DFT results

LAK on r²SCAN geometries predicts that an O atom (bonded to 1 In and 2 Ga; 2.54 Å from the defect) at an O vacancy holding two H (charge +2; as one H on metal and a hydroxyl; the missing O was bonded to 1 In and 2 Ga; nearest metals Ga at 1.8 Å, In at 2.1 Å, Ga at 2.2 Å, In at 3.3 Å and Ga at 3.6 Å) in a-InGaO (In:Ga = 1:2) (remark: such values missed their lab check; a learned potential made the glass; the structure isn't a minimum in HSE06) has a NQCC C_Q for ¹⁷O of 5.59 MHz.
HSE06 on r²SCAN geometries predicts that an O atom (bonded to 1 In and 2 Ga; to 2 In and 1 Ga without the defect; 1.85 Å from the defect) at an O vacancy holding one H (charge +1; as H on metal; the missing O was bonded to 1 In and 2 Ga; nearest metals Ga at 1.5 Å, Ga at 2.0 Å, In at 2.5 Å, In at 3.2 Å and Ga at 3.6 Å) in amorphous InGaZnO$_{4}$ cooled from the melt at 3 K/ps (remark: such values missed their lab check; a learned potential made the glass; includes a lasting rearrangement of the glass) has a NQCC C_Q for ¹⁷O of 6.08 MHz.